the elementary step CF2C(O)O* + * → CF2* + CO2* on Rh(100) was studied in harmonic transition-state theory on rev-vdW-DF2 (remark: this method missed its lab check on barriers), where its log10 of the forward rate coefficient in s⁻¹ at 200 °C equals 4.8, its log10 of the forward rate coefficient in s⁻¹ at 300 °C equals 6.3, its log10 of the forward rate coefficient in s⁻¹ at 400 °C equals 7.4 and its log10(k_rev/s⁻¹) at 300 °C, per site at unit coverages equals 2.1.
Within harmonic transition-state theory on r2SCAN+rVV10//rev-vdW-DF2, the bond-breaking step MoO2I2* → MoOI2* + O* on hydrogen-precovered molybdenum (321), 10.8 H nm⁻² (1.11 nm² surface supercell) (remark: the same calculation in rev-vdW-DF2 missed its lab check on clean surfaces' barriers; the layer rearranges into a higher form than its reference, and a lower one may exist; it may split as it lands; may be too fast, as any rise to the separated fragments isn't counted) is found to have a log10 of the forward rate coefficient in s⁻¹ at 200 °C of 6.5, a log10 of the forward rate coefficient in s⁻¹ at 300 °C of 7.7 and a log10 of the forward rate coefficient in s⁻¹ at 400 °C of 8.5.
Within harmonic transition-state theory on optB88-vdW//rev-vdW-DF2, O transfer from adsorbed N2O to the surface, leaving adsorbed N2, on Ir(111) already bearing 1.9 MeCp ligands per square nanometer (1.61 nm² surface supercell) (remark: the same calculation in rev-vdW-DF2 missed its lab check on clean surfaces' barriers) is found to have a log10 of the forward rate coefficient in s⁻¹ at 200 °C of 13.0, a log10 of the forward rate coefficient in s⁻¹ at 300 °C of 13.1, a log10 of the forward rate coefficient in s⁻¹ at 400 °C of 13.1, a log10(k_rev/s⁻¹) at 300 °C, per site at unit coverages of -5.3 and a log10(sr) at 300 °C, with sr the reactive sticking coefficient without blocking by the layer of 0.0.